Simulation summary

Q: What does r²SCAN+rVV10 give for the reaction N-H* + Ta(NtBu)(NMe2)3 → N-Ta(NtBu)(NMe2)2* + HNMe2 (first ligand exchange) on β-Si3N4(0001) with 6.0 NH2 and 6.0 NH per nm² (1.50 nm² cell)?
A: The TS bond length of the new H-N bond is 1.32 Å, the TS bond length of the new Ta-N bond is 2.30 Å, the saddle-point distance R(N···H) of the bond broken in the reaction is 1.30 Å, the saddle-point distance R(Ta···N) of the bond broken in the reaction is 2.22 Å and the TS imaginary frequency (lower bound) is 1213 cm^-1.

Task: estimate the r²SCAN+rVV10 result for the reaction O-Sn(tBu)(NMe2)2* + H2O → O-Sn(tBu)(NMe2)(OH)* + HNMe2 (co-reactant's ligand exchange; following O-H* + Sn(tBu)(NMe2)3 → O-Sn(tBu)(NMe2)2* + HNMe2; the grafted Sn is bonded to one O of the surface) on hydroxylated rutile SnO2(110) with 4.7 terminal OH and 4.7 bridging OH per nm² (1.29 nm² cell) (remark: sensitive to the slab's thickness).
Answer: transition-state interatomic distance of the H–N bond made in the reaction 1.28 Å, transition-state interatomic distance of the Sn–O bond made in the reaction 2.43 Å, transition-state interatomic distance of the O–H bond broken in the reaction 1.21 Å, transition-state interatomic distance of the Sn–N bond broken in the reaction 2.16 Å and lower bound on the TS imaginary frequency 765 cm^-1